| Crystal | Space group | Theory | Remark | Result |
|---|---|---|---|---|
| TlPuV2O8 | C2/m, #12 | r²SCAN | - | magnetization M 0.25 μB per atom |
| La2AgGa3 | Fmmm, #69 | r²SCAN | - | unscreened plasma frequency 2.82 eV; root-mean-square Fermi velocity 3.25 ×10⁵ m/s; electrical resistivity times electron MFP 22.6 ×10⁻¹⁶ Ω m²; minimum unscreened plasma frequency 2.57 eV; max. plasma freq. 3.03 eV; ρλ product along the best axis 17.5 ×10⁻¹⁶ Ω m² |
| C26H18Br4CuN4O2 | P-1, #2 | r2SCAN+rVV10 | - | magnetization M 0.02 μB per atom |
| Hf2VMn3 | R-3m, #166 | r²SCAN | - | number of 5d electrons per hafnium atom in filled states 3.2; normalized first moment of the occupied Hf 5d projected density of states about EF -1.86 eV; number of 3d electrons per vanadium atom in filled states 3.9; normalized first moment of the occupied V 3d projected density of states about EF -1.81 eV; number of 3d electrons per manganese atom in filled states 5.8; normalized first moment of the occupied Mn 3d projected density of states about EF -2.12 eV |
| Zr4Ni7Ge6 | Im-3m, #229 | r²SCAN | - | magnetisation μ0M 0.16 T; P(EF) -13 % |
| Ni6PtCu2 | C2/m, #12 | r²SCAN | - | magnetisation μ0M 0.50 T; P(EF) -69 % |
| MnCl4 | P2/c | r2SCAN+U+rVV10 | - | number of 3d electrons per manganese atom in filled states 5.1; band center ε_3d − E_VBM of occupied Mn states -4.05 eV; number of 3p electrons per chlorine atom in filled states 5.3; band center ε_3p − E_VBM of occupied Cl states -2.11 eV |
| CaInSnBi | Pmmm | r2SCAN+rVV10 | - | bulk modulus B 46 GPa |
| Sc4Zn3Ga | R-3m, #166 | r²SCAN | metallic, and in good metals electrons carry most of the heat | electronic part of the thermal conductivity at 300 K derived from the electrical resistivity via the W–F law 28 W m⁻¹ K⁻¹; K/G 1.62; longitudinal speed of sound 5.52 km s⁻¹; shear sound velocity 3.21 km s⁻¹; Debye velocity 3.56 km s⁻¹; TD 401 K; minimum lattice thermal conductivity κ_min 0.95 W m⁻¹ K⁻¹ |
| Ca2LuNbO6 | P2_1/c, #14 | r²SCAN | - | number of 2p electrons per oxygen atom in filled states 5.1; band center ε_2p − E_VBM of occupied O states -1.83 eV |
| LiAgV2O4F4 | P2/c, #13 | r²SCAN | - | elastic shear modulus 27.4 GPa; E 72.1 GPa; Poisson's coefficient ν 0.32; mass density 4.33 g/cm³; bulk modulus (K) 62.7 GPa; A^U 0.77 |
| La2Pd3ZnAs4 | P-4m2, #115 | r²SCAN | - | mean atomic volume 19.9 Å³ per atom |
| Hg3Se2S | Cmc2_1, #36 | r2SCAN+rVV10 | - | N(EF) with SOC 0.002 per eV per atom |
| LuNpO4 | P4/mmm, #123 | r²SCAN | - | Np spin moment magnitude (with SOC) 1.79 Bohr magnetons; net μ_spin (SOC) 1.89 μB per formula unit |
| RuPtGaAl | Pmmm, #47 | r²SCAN | - | mean imaginary dielectric constant ε₂ due to interband transitions at wavelengths of 800 to 2500 nm 17 |
| Sr2MgPd3Ge4 | P-4m2, #115 | r²SCAN | - | L* 83; CIE a* -5; CIELAB b* 23; chroma C* 24 |
| Cr3Ir | Pm-3n, #223 | r²SCAN | - | paramagnetic Curie–Weiss temperature -2430 K |
| Au5Zn2Ga2 | C2/m, #12 | r²SCAN | - | average Bader volume of Au 21.7 Å3; average Bader volume of Zn 13.5 Å3; average Bader volume of Ga 13.7 Å3 |
| Bi4V2O11 | C2, #5 | r²SCAN | - | mean atomic volume 13.8 Å³ per atom |
| KLi4TlBi2 | P4/mmm, #123 | r²SCAN | - | in-plane (ab) hole effective mass 1.2 m_0; c-axis hole effective mass 0.039 m_0 |
| NaAuSnTe2 | P2/c, #13 | r2SCAN+rVV10 | - | average Na Bader charge 0.85 e; average Au Bader charge -0.46 e; average Sn Bader charge 0.80 e; average Te Bader charge -0.59 e |
| Sc3Ru3AsP2 | P-62m | r²SCAN | - | Ru–As nearest-neighbor distance 2.48 Å; Ru–P nearest-neighbor distance 2.50 Å; Sc–P nearest-neighbor distance 2.71 Å |
| RbAu(SO4)2 | C2/m, #12 | r²SCAN | - | formation energy relative to the convex hull 0.0 meV atom⁻¹; cohesion energy 4.06 eV per atom; mass density 4.52 g/cm³; E_form (SOC) -1.333 eV per atom |
| Pt2InSn | Pmmn, #59 | r²SCAN | - | N(EF) with SOC 0.35 per eV per atom |